First-principles data

Within LAK on r²SCAN geometries, a Zn atom (bonded to 4 O; 3.83 Å from the defect) at interstitial H (charge -1; as H on metal; nearest metals Ga at 1.7 Å, Ga at 2.0 Å, Zn at 2.9 Å, Ga at 2.9 Å and Ga at 3.4 Å) in InGaZnO₄ in a low-density amorphous state at 5.53 g/cm³ (remark: such values missed their lab check; a learned potential made the glass; usually not the lowest form at this charge; includes a lasting rearrangement of the glass) is found to have a C_Q(⁶⁷Zn) of -19.7 MHz.

Within LAK on r²SCAN geometries, a Zn atom (with a share of the trapped electrons; neighbours O at 1.99, 2.13 and 2.22 Å; nearest metal Zn at 2.51 Å; 2.69 Å from the defect) at interstitial H (charge -1; as a hydroxyl; nearest metals Zn at 2.5 Å, Zn at 2.6 Å, Zn at 2.7 Å, Ga at 2.8 Å and Ga at 2.8 Å) in amorphous phase of In-Ga-Zn-O with 1:3:6 cation stoichiometry (remark: such values missed their lab check; a learned potential made the glass; metals trap two of the electrons, and in HSE06 such forms are almost never as stable as charge +1) is found to have a C_Q(⁶⁷Zn) of 29.0 MHz and a ηQ of 0.63.